Calculated properties

L12 Fe₃Pt, under 3 GPa
functional: MACE-MPA-0 (machine-learned potential)
remark: without LO-TO splitting
highest zone-center phonon: 218 cm-1

GeO₃Zr₂ [#187]
functional: DFT-PBE
remark: doubtful: it includes the strain energy of another functional's geometry
formation energy: -2.06 eV/atom

3C-AlN, biaxial ε∥ = -1.6%, (001) plane
functional: DFT-r2SCAN
lowest optical phonon at the zone centre (negative if imaginary): 672.4 cm⁻¹
mean electronic relative permittivity: 4.237
lab value: unstrained AlN (zinc blende, F-43m): electronic permittivity 4.2

CsRbZrF6 [P-3m1], -1.5% uniaxial strain along [1-100]
functional: DFT-r2SCAN
calculated band gap: 7.59 eV